Within PET-OMat-S (machine-learned potential), V_Sc^0 (next to 3 Ga and 4 Si) in Ga3Sc4Si (space group Pmm2) (32-atom cell, from the pure elements) is found to have a formation energy of 3.22 eV.
Co8Nb2TaTi (space group P-4m2) was studied in r²SCAN (remark: doubtful), where its largest local spin magnetic moment μ_spin equals 1.434 μB.
A two-dimensional (2D) nanosheet of BiFS (space group P3m1) (2 layers) was studied in HSE12 (remark: doubtful), where its ionization energy equals 7.78 eV.
A (1 0 0)-oriented surface of FeIr2Rh (space group I4/mmm) (5.7 Å film) was studied in HSE, where its calculated band gap equals 0.00 eV.
Within HSE, the (010) surface of FrZnI3 (space group Cmc21) (22.1 Å film) is found to have an ionization energy of 6.58 eV.
Within LDA, Hf substituting for Ga in FeCo2Ga (space group Fm-3m) (25% Hf) is found to have a density of states N(E) averaged over approximately E_F ± 0.4 eV of 0.848 states/eV per atom, a spin polarization near the Fermi level of -51.64 %, a net spin magnetic moment per cell of 19.23 μB and a largest local spin magnetic moment μ_spin of 2.757 μB.
AuCuGe2La (space group I-4m2) was studied in HSE, where its calculated band gap equals 0.00 eV.
Within HISS, the (101) surface of Mg5Au4Ge (space group P4/mmm) (9.5 Å film) (remark: doubtful) is found to have a density of states N(E) averaged over approximately E_F ± 0.2 eV of 0.231 states/eV per atom.